| Compound | Symmetry | Theory | Result |
|---|---|---|---|
| PtScF₆ | P1̄ | r²SCAN | electron effective mass along an axis tilted 4 degrees from [101] 2.2 m_0; electron effective mass along an axis tilted 10 degrees from [101̄] 3.7 m_0; effective mass of electrons (4° from the normal to the a–c plane) 28 m_0 |
| AgHfSi₂O₇ | C2 | r²SCAN | electron effective mass at 20° from the normal to the bc plane 3.8 m_0; effective electron mass at 20° to the c direction 15 m_0; me* along b 49 m_0 |